Computed values

ωB97M-V//ωB97X-D3(BJ) predicts that the vapor-phase oxidative addition (OA) step MoI4 + N2H4 → Mo(NH2)2I4 (remark: this method missed its lab check on activation energies; a lower saddle may exist) has a transition-state enthalpy at 298 K (relative to the separated reactants, triplet path, step 1 of 2) of -67.2 kJ/mol.
PW6B95-D3(BJ)//ωB97X-D3(BJ) gives the gas-phase ligand exchange MoO2(acac)2 + BH3 → MoH(O)2(acac) + BH2OC(CH3)(CHC(CH3)(O)) (acac: acetylacetonate) (remark: not checked against measurements) a transition-state enthalpy at 298 K (relative to the separated reactants, singlet path, step 2 of 2) of -13.3 kJ/mol.
r2SCAN-D4//ωB97X-D3(BJ) gives the gas-phase reaction Al(CH3)3 + Si(OH)3(Si(OH)3) → Al(Si(OH)3)(CH3)2 + Si(OH)3(CH3) (second reactant: a molecular model of an oxygen vacancy, which is an Si-Si bond; surface modeled: silica) (remark: not checked against measurements; another of the model's groups binds in the highest saddle, which may lie too low) a transition-state enthalpy at 298 K (relative to the separated reactants, singlet path, step 2 of 2) of -38.3 kJ/mol.
PBE0-D3(BJ)//ωB97X-D3(BJ) gives the gas-phase reaction Si(OCH3)3(CH2CH2CH3) + cyclo[NHSiH2NHSiH2] → Si(OCH3)2(CH2CH2CH3)(NHSiH2NHSiH2OCH3) (second reactant: a molecular model of a silazane ring of two Si; surface modeled: silicon nitride) (remark: not checked against measurements; a structure keeps a stray imaginary mode; a lower saddle may exist) a transition-state enthalpy at 298 K (relative to the separated reactants, singlet path, step 2 of 2) of 8.8 kJ/mol.
PW6B95-D3(BJ)//ωB97X-D3(BJ) predicts that the bimolecular gas-phase exchange ZrCl4 + BBr3 → ZrBrCl3 + BBr2Cl (remark: not checked against measurements) has a transition-state enthalpy at 298 K (relative to the separated reactants, singlet path, step 1 of 2) of 6.9 kJ/mol.
r2SCAN-D4//ωB97X-D3(BJ) predicts that the gas-phase ligand exchange CoCp2 + Al(CH3)3 → Co(CH3)Cp + Al(CH3)2Cp (remark: not checked against measurements; spin-contaminated) has a transition-state enthalpy at 298 K (relative to the separated reactants, doublet path, step 1 of 2) of 64.1 kJ/mol.
PW6B95-D3(BJ)//ωB97X-D3(BJ) gives the protonolysis reaction Ta(NH2)Br4(g) + NH3(g) → Ta(NH2)2Br3(g) + HBr(g) (remark: the same calculation in ωB97M-V missed its lab check on activation energies) a transition-state enthalpy at 298 K (relative to the separated reactants, singlet path, step 1 of 2) of 28.7 kJ/mol.
PW6B95-D3(BJ)//ωB97X-D3(BJ) gives the gas-phase silylation reaction ZrF4 + SiHCl3 → Zr(SiCl3)F3 + HF (remark: not checked against measurements; DFT didn't confirm the whole path) a transition-state enthalpy at 298 K (relative to the separated reactants, singlet path, step 1 of 2) of 159.8 kJ/mol.